Compound & Space group & Method & net spin moment [μB per atom] \\
\hline
V2S3 & P-1 & DFT-r2SCAN & 0.00 \\
Co$_{5}$Sc$_{2}$Si$_{2}$Sn & P4/mbm & DFT-r2SCAN & 0.23 \\